DFT results

1. tetragonal RuPt [P4/mmm, #123]: PET-OMat-S (machine-learned potential) mixing enthalpy (reference states: Pt and Ru, both in space group Fm-3m) 19.59 meV per atom